When a bilayer of HfSSe (S-Hf-Se from the bottom) on HfSSe (Se-Hf-S from the bottom) sliding from AcB CaB to AcB AbC stacking (sites lettered from the bottom, anions in capitals) is calculated with r2SCAN+rVV10 (remark: not checked against measurements), the barrier height per unit area along the sliding path is 1.045 meV/Å^2, the peak interlayer shear stress τ_max is 245 MPa, the 2D elastic stiffness c11 (single layer) is 84.5 N/m and the 2D elastic stiffness c12 (single layer) is 15.9 N/m.
When an O atom (bonded to 3 Ga at 1.94 to 1.97 Å) in gallium zinc oxide (amorphous, 5 Ga per 1 Zn) (pristine, quenched model 6) is calculated with LAK on r2SCAN geometries (remark: such values missed their lab check; a learned potential made the glass), the electric quadrupole coupling constant C_Q of the O-17 nucleus is 2.86 MHz.
We ran LAK on r2SCAN geometries on a Zn atom (bonded to 4 O; 2.70 Å from the defect) at an O vacancy holding two H (charge 0; as two H on metals; the missing O was bonded to 2 In and 2 Zn; nearest metals In at 2.2 Å, In at 2.2 Å, Zn at 2.4 Å, Zn at 3.1 Å and Zn at 3.1 Å) in a-InGaZnO (In:Ga:Zn = 2:1:3) (remark: such values missed their lab check; a learned potential made the glass) and found that its QCC C_Q for Zn-67 is 15.7 MHz.
When the reaction Zr* + 4 F* + 4 CH4(g) → Zr vacancy + Zr(CH3)4(g) + 4 HF(g) at a top Zr atom (originally bonded to 6 F; already out on the surface, 6.4 Å from its lattice site) on m-ZrO2(-111) fluorinated to 18.0 F per nm² (rebuilt surface geometry, in-plane cell area 1.33 nm²) is calculated with RPBE//r2SCAN+rVV10 (remark: r2SCAN+rVV10 missed its lab check on which materials etch; the surface has many rebuilt forms, and lower ones may exist; the surface is metastable, as it has a lower form), the energy of the overall reaction per atom removed is 10.67 eV.
When an O atom (bonded to 1 In and 2 Ga; 3.64 Å from the defect) at an O vacancy holding one H (charge +1; as H on metal; the missing O was bonded to 1 In and 2 Ga; nearest metals Ga at 1.6 Å, In at 2.2 Å, Ga at 2.8 Å, In at 3.4 Å and Ga at 3.6 Å) in indium gallium oxide (amorphous, 1 In per 1 Ga) is calculated with DFT (r2SCAN) (remark: not checked against measurements; a learned potential made the glass; includes a lasting rearrangement of the glass; without the cell's charged background, about 0.2 eV higher per unit of positive charge; with the core hole its sign may differ), the initial-state O 1s core-level shift (CLS) from the mean O binding energy in the defect-free film is 0.36 eV and the initial-state O 1s core-level binding energy shift relative to the same atom in the defect-free structure is 0.20 eV.
We ran DFT (r2SCAN) on an H atom (neighbours Ga at 1.61 Å (which has 4 O), In at 2.14 Å (4 O); nearest O at 2.45 and 2.47 Å) at an O vacancy holding one H (charge -1; as H on metal; the missing O was bonded to 1 In, 2 Ga and 1 Zn; nearest metals In at 1.6 Å, Ga at 2.0 Å, Ga at 2.1 Å, Zn at 2.7 Å and Ga at 3.5 Å) in a-InGaZnO (In:Ga:Zn = 2:3:1) (remark: such values missed their lab check, which had only other elements; a learned potential made the glass; it may ionize in a larger cell; metals trap two of the electrons, and in HSE06 such forms are almost never as stable as charge +1) and found that its nuclear quadrupole coupling constant C_Q of ²H is 0.071 MHz and its EFG tensor asymmetry is 0.09.
We ran DFT-PBEsol on the band of the Ge-O stretch of OH bonded to Ge (2 modes per cell) at the reacting site after the step O-H* + Hf(NEtMe)4 → O-Hf(NEtMe)3* + HNEtMe on germanium (100)-(2×1) surface with one OH group and one hydrogen atom per dimer and the groups lined up on one side of the row (supercell cross-section 1.3 nm²) (remark: not checked against measurements; the product may have lower forms) and found that its infrared intensity per cell for polarization perpendicular to the surface is 22 km/mol.
We ran DFT (r2SCAN) on an O atom (bonded to 3 Ga; 3.12 Å from the defect) at interstitial H (charge +1; as a hydroxyl; nearest metals Ga at 2.5 Å, Ga at 2.5 Å, Ga at 2.6 Å, Ga at 2.8 Å and Ga at 2.8 Å) in amorphous Ga2O3 (remark: such values missed their lab check; a learned potential made the glass) and found that its electric quadrupole coupling constant C_Q of the O-17 nucleus is 5.58 MHz and its EFG tensor asymmetry is 0.27.
We ran DFT (r2SCAN) on an O atom (bonded to 3 In and 1 Zn; 2.57 Å from the defect) at an O vacancy holding one H (charge -1; as H on metal; the missing O was bonded to 2 In and 2 Zn; nearest metals Zn at 1.8 Å, Zn at 1.9 Å, In at 2.1 Å, In at 2.6 Å and Zn at 3.7 Å) in a-InGaZnO (In:Ga:Zn = 3:1:1) (remark: not checked against measurements; a learned potential made the glass; it may ionize in a larger cell; metals trap two of the electrons, and in HSE06 such forms are almost never as stable as charge +1; without the cell's charged background, about 0.2 eV higher per unit of positive charge; with the core hole its sign may differ) and found that its initial-state O 1s core-level shift (CLS) from the mean O binding energy in the defect-free film is 0.22 eV and its initial-state O 1s core-level binding energy shift relative to the same atom in the defect-free structure is 0.27 eV.
When an O atom (bonded to 2 In and 2 Zn; 3.97 Å from the defect) at interstitial H (charge -1; as a hydroxyl; nearest metals In at 2.6 Å, Zn at 2.6 Å, In at 2.6 Å, In at 2.9 Å and Zn at 2.9 Å) in indium zinc oxide (amorphous, 1 In per 1 Zn) is calculated with DFT (r2SCAN) (remark: such values missed their lab check; a learned potential made the glass; metals trap two of the electrons, and in HSE06 such forms are almost never as stable as charge +1; includes a lasting rearrangement of the glass), the electric quadrupole coupling constant C_Q of the O-17 nucleus is 2.26 MHz and the EFG tensor asymmetry is 0.56.
When Zn2SnO4 (P4122) with 6.25% of the Zn sites occupied by Hf (1.5×10²¹ cm⁻³) (neutral impurity under periodic boundary conditions, site surrounded by 6 O, site-symmetry group 2, cell held at the undoped r2SCAN lattice, without spin-orbit coupling) is calculated with TASK on r2SCAN geometries (remark: the same calculation in HSE06 missed its lab check; another form is close in energy, and other methods may prefer it), the computed shift in band-gap energy when the undoped host is given as many electrons, balanced by a uniform positive background charge is -0.104 eV, the absorption-edge upshift ΔE (undoped host + jellium, same electron concentration n) is 1.736 eV, the optical effective mass for the same electron doping modelled by a uniform neutralising background instead of dopants is 0.607 m₀ and the unscreened plasma energy E_p of the undoped host with an equal conduction-electron density on a uniform positive background is 2.65 eV.
When ZnCl2(g) + CH3CH(CH3)OH(g) → Zn(CH3CH(CH3)O)Cl(g) + HCl(g) is calculated with r2SCAN-D4//ωB97X-D3(BJ), the Δ_rH(298 K) is 79.2 kJ mol⁻¹.
We ran r2SCAN+rVV10//rev-vdW-DF2 on N2O* → NO* + N* on EtCp-precovered Ir(111) (1.9 EtCp/nm²) (cell cross-section 1.61 nm^2) (remark: the same calculation in rev-vdW-DF2 missed its lab check on clean surfaces' barriers; the layer rearranges into a lower form than its reference) and found that its reverse E_a relative to isolated adsorbed products is 1.79 eV.
We ran r2SCAN+rVV10 on (Ca, Sn)-codoped w-GaN with Ca on 12.5% and Sn on 12.5% of cation sites (σ = 0, Ga36Ca6Sn6N48 SQS (one configuration), homogeneous P reversal, wurtzite → h-BN-like → inverted wurtzite) and found that its transition-state cell volume normalized per cation site is 24.10 Å^3, its (c/a)_TS is 1.367 and its computed energy band gap (at the transition state) is 0.9 eV.
When a Si vacancy near the interface of SiO2 on the polar faces of 4H-SiC (model 4) (6.4 Å into the 4H-SiC from interface 2, the C face, (000-1), of 4H-SiC against SiO2, at a site bonded to 4 C) is calculated with DFT (r2SCAN) (remark: one site in one model; the defect moves or rebonds away from this site; a broken-symmetry spin state; the same calculation in HSE06 missed its lab check), the U_eff (q = +1) is 0.73 eV, the U_eff (q = 0) is -0.36 eV and the U_eff (q = -1) is 0.83 eV.
We ran PBEsol on HSE06 geometries on interstitial H (charge -1; 4.4 Å into the amorphous Hf0.5Zr0.5O2 from the SiO2/Hf0.5Zr0.5O2 interface nearest the channel's lower face; nearest its centre are H at 0.0 Å, Hf at 2.0 Å and Hf at 2.1 Å) in a stack of Hf0.5Zr0.5O2/SiO2 on Si(001) (remark: atoms' shifts narrowly missed their lab check; one small model of the interface; includes a wider rearrangement of the stack) and found that its defect-induced Hf 4f BE shift in the initial-state approximation (one atom, 2.0 Å from the defect center) is -0.35 eV, its defect-induced Hf 4f BE shift in the initial-state approximation (one atom, 2.1 Å from the defect center) is -0.04 eV, its defect-induced O 1s BE shift in the initial-state approximation (one atom, 2.2 Å from the defect center) is -0.35 eV, its defect-induced O 1s BE shift in the initial-state approximation (one atom, 2.3 Å from the defect center) is -0.15 eV, its defect-induced Zr 3d BE shift in the initial-state approximation (one atom, 2.3 Å from the defect center) is -0.22 eV and its defect-induced O 1s BE shift in the initial-state approximation (one atom, 2.5 Å from the defect center) is -0.43 eV.
When water-solvated Si(CH2NH2)(OH)2-OSiH3 (initial state, bond at the dash not yet attacked) is calculated with B3LYP-D4/C-PCM, the Si-O bond distance (bond to the leaving group) is 1.633 angstrom.
We ran ωB97X-D3(BJ) on IrH(PF3)4 + SiH2 → Ir(SiH3)(PF3)4 (insertion, gas phase) and found that its molar reaction entropy Δ_rS at T = 298 K and p = 1 bar is -184.1 J/(mol K) and its ZPE contribution to the enthalpy of reaction is 18.8 kJ mol⁻¹.
We ran rev-vdW-DF2 on the reaction WH2Cp2* → WHCp2* + H* on W(110) (remark: this method missed its lab check; an adsorbate's ring lies on the surface, and has nearly left its metal; it probably has a faster way to split) and found that its forward barrier E_a,fwd, referenced to the adsorbed reactant is 0.25 eV.
When the aqueous cleavage of the Si-O bond of SiF-O at a corner of the cube Si8O12, whose other corners bear H (a cluster model of SiO2) by HF (3 further explicit waters, etchant at 1 mol/L, associative path) is calculated with ωB97M-V/SMD//B3LYP-D4 (remark: this method missed its lab check), the Gibbs free energy of the reactant complex relative to the separated reactants at 25 °C is 30.3 kJ mol⁻¹, the Gibbs energy change at 25 °C on going from the separated reactants to transition state 1 (Si-F formation accompanied by 2 H transfers) is 64.3 kJ mol⁻¹, the G(first intermediate, adduct) − G(separated reactants) at 25 °C is 41.8 kJ mol⁻¹, the Gibbs free energy change from the isolated reactants to the second transition state (hydrogen transfer) at 25 °C is 51.9 kJ mol⁻¹, the Gibbs free energy change from the separated reactants to the second intermediate, an adduct, at 25 °C is 51.4 kJ mol⁻¹ and the ΔG(separated reactants → Si-O cleavage TS3) at 25 °C is 53.0 kJ mol⁻¹.
We ran hybrid DFT (HSE06) on an O vacancy with 2 La substituting for 2 neighboring Hf near the a-HfO2/a-InGaZnO4 interface (5.7 Å into the a-HfO2 from interface 1) (remark: one site in one model; a metastable level; this method missed its lab check) and found that its ε(+1/0) − E_VBM, a-InGaZnO4 is 1.40 eV.
When a Zn atom (bonded to 4 O; 3.32 Å from the defect) at an O vacancy with one H 3.4 Å away (charge +1; as H on metal; the missing O was bonded to 2 Ga and 1 Zn; the metals nearest to the vacant site are Ga at 1.7 Å, Ga at 2.0 Å, Zn at 2.1 Å, Ga at 3.3 Å and Zn at 3.4 Å) in gallium zinc oxide (amorphous, 2 Ga per 1 Zn) is calculated with DFT (r2SCAN) (remark: not checked against measurements; a learned potential made the glass; without the cell's charged background, about 0.2 eV higher per unit of positive charge; with the core hole its sign may differ), the initial-state Zn 1s core-level shift (CLS) from the mean Zn binding energy in the defect-free film is -0.26 eV and the initial-state Zn 1s core-level binding energy shift relative to the same atom in the defect-free structure is -0.04 eV.
We ran r2SCAN ΔSCF on r2SCAN+rVV10 geometries on a surface Al atom (bonded to 6 Ni and 3 Al, and to Cl and W of the adsorbate; 0.1 Å above the adsorbate-free surface's top heavy atom) beside intact adsorbed WCl6 on clean NiAl(110) (θ = 1.08 nm⁻²) (remark: its lab check passed, but had no case like this; partly dissociated, with a bond stretched by over 18%; may be in another magnetic state; at best metastable, as a reacted form is lower) and found that its aluminum 2p3/2 core-electron binding energy shift (ΔCEBE) from the same level in the substrate is 0.39 eV, its initial-state part of BE(Al 2p3/2) − BE(substrate Al 2p3/2) is 0.45 eV and its relaxation contribution to the Al 2p3/2 chemical shift with respect to the substrate peak is -0.06 eV.
We ran DFT (r2SCAN) on a free-standing (001) slab, 1.42 nm thick, of Al3Os2 (I4/mmm) (10 atomic layers thick, terminated on each side by Al 1.26 Å above the next Os plane before relaxation, current in the [010] direction at 300 K) (remark: not checked against measurements) and found that its ballistic conductance per unit width is 9.37 G₀/nm, its specific ballistic conductance G_b/A is 0.513 ×10¹⁵ S/m², its ballistic conductance per unit area normalised by its bulk value is 0.960 and its σ/σ_bulk (same constant τ) is 1.08.
When a surface Ta atom (bonded to 5 N and H; 0.7 Å below the adsorbate-free surface's top heavy atom) beside intact adsorbed Sn(NMe2)4 on TaN(100) (cubic, clean, distorted) (θ = 0.65 nm⁻²) is calculated with PBEsol ΔSCF on r2SCAN+rVV10 geometries (remark: its lab check passed, but had no case like this; the thin slab distorts; the surface is metastable, as it has a lower form; the slab is probably too thin, so it may be 0.4 eV off; at best metastable, as a reacted form is lower), the tantalum 4f7/2 core-electron binding energy shift (ΔCEBE) from the same level in the substrate is -0.29 eV.
We ran r2SCAN+rVV10 on a single C adatom on clean InP(110) (remark: a lower site may have been missed) and found that its shortest adatom–P bond length at the saddle point of the hop with the lowest activation energy is 1.69 angstrom, its perpendicular height at the transition state for the most favourable hop, referenced to the clean surface's highest atom is -0.29 angstrom, its atoms-in-molecules (AIM) charge at the saddle point of the minimum-barrier hop is -1.17 e and its Hirshfeld spin moment (absolute value) of the diffusing adatom at the top of the lowest hopping barrier is 0.00 μ_B.
We ran HSE06 ΔSCF on an added O atom (bonded to 2 Si at 1.60 to 1.61 Å with an angle of 160°; 2.2 Å into the amorphous SiO2 from the interface) at a Si dangling bond (backed by two O and one Si) with added O (charge -1; 1.8 Å into the amorphous SiO2 from the interface) in a stack of SiO2 on Si(110) (remark: atoms' shifts narrowly missed their lab check; one small model of the interface) and found that its ΔE_B(O 1s) referenced to the average line position inside the a-SiO2 layer without the defect is -1.02 eV.
When the splitting of surface-bound SiH3Cl into adsorbed SiH3 and one chlorine adatom on the silicon-terminated (110) face of Mo3Si precovered with 17.0 oxygen atoms per square nanometer (cell cross-section 1.35 nm^2) is calculated with RPBE//rev-vdW-DF2 (remark: the surface itself rearranges; the layer rearranges into a lower form than its reference; it may split as it lands; the layer has a lower arrangement that the search missed; the barrier may be too high, as the path starts above the reactants' lowest state; counts from the reactant's rearranged layer; the top may be too high, as its layer is in a higher form than the reactant's; the search may have missed a lower arrangement of the layer; may include a further rebuilding of the surface; the reactant is unbound in this method, so this means little), the forward barrier E_a,fwd, referenced to the adsorbed reactant is 3.37 eV.
When CH3CH(CH2)CH3* → CH3C(CH2)CH3* + H* on Al-terminated θ-CuAl2(001) with 8.2 N/nm² preadsorbed (cell cross-section 1.46 nm^2) is calculated with rev-vdW-DF2 (remark: the layer has a lower arrangement that the search missed; the surface itself rearranges; the layer rearranges into a higher form than its reference, and a lower one may exist; the search may have missed a lower arrangement of the layer; may include a further rebuilding of the surface), the d(C–H) at the transition state for the bond being cleaved is 1.83 angstrom, the TS imaginary mode frequency with a frozen slab (absolute value) is 409 cm^-1, the net charge on the adsorbate at the saddle point (Bader partitioning) is -0.88 e and the zero-point vibrational energy correction to the forward reaction barrier is -0.16 eV.
We ran DFT (r2SCAN) on Sb on Al's site at the Sb core of the 90° Shockley partial in AlSb (F-43m) (Burgers vector 1/6⟨112⟩, line along ⟨110⟩, glide plane (111), core structure: glide set, with the double-period reconstruction, one defect per 17.5 Å of line) and found that its nearest-neighbor distance of Sb at the dislocation core, charge state -2 is 2.82 angstrom, its Löwdin atomic charge of Sb at the dislocation core (defect charge state -2) is 0.18 e, its distance of the lowest-energy site from the dislocation core centre, charge state -2 is 0.9 angstrom and its ΔV/V (Voronoi) of its most favorable site in the clean core (q = -2) is 1.9 %.
We ran DFT (r2SCAN) on an O atom (bonded to 1 In, 1 Ga and 2 Zn; 3.13 Å from the defect) at an O vacancy (charge 0; the missing O was bonded to 2 In, 1 Ga and 1 Zn; nearest metals Zn at 1.7 Å, Ga at 2.0 Å, In at 2.4 Å, In at 2.6 Å and Ga at 3.2 Å) in a-InGaZnO (In:Ga:Zn = 4:1:1) (remark: such values missed their lab check; a learned potential made the glass) and found that its electric quadrupole coupling constant C_Q of the O-17 nucleus is 2.57 MHz and its EFG tensor asymmetry is 0.49.
We ran r2SCAN + harmonic transition-state theory on an O vacancy near the o-Hf0.5Zr0.5O2(100)/a-Al2O3 interface (1.3 Å into the amorphous Al2O3 from interface 1, total charge 0, reaction: the O vacancy + H2 → 2 H on its cations) (remark: one path at one site in one model; the H2 is bound to the site; only H's modes are counted, with one too many at the saddle; no tunnelling; not checked against measurements) and found that its reverse H/D kinetic isotope effect at 125 °C is 0.8 and its reverse H/D kinetic isotope effect at 400 °C is 0.8.